Calculated properties

We ran r2SCAN on Ta6ReCo6 (space group R-3m) and found that its highest magnetic moment on any atom is 1.06 μB, its magnetization is 0.00 T, its magnitude of the spin polarisation P at the Fermi energy is 0.00 % and its energetic preference for ferromagnetism over the lowest-lying alternative ordering is -12 meV per magnetic atom.
When AgHf2O6B (space group Pc) is calculated with r2SCAN, the ΔH_f is -2.81 eV atom⁻¹.
We ran r2SCAN on Ta7IrHf4Ba6Tl6O36 (space group P-3m1) and found that its average volume per atom is 13.7 Å³ per atom.
When ordered CuSe0.2S0.8 (space group C2/m) is calculated with r2SCAN+rVV10, the mass density is 5.13 g/cc, the energy relative to the most stable decomposition products is 5 meV atom⁻¹, the E_coh per atom is 3.83 eV atom⁻¹ and the DOS at the Fermi level is 0.27 per eV per atom.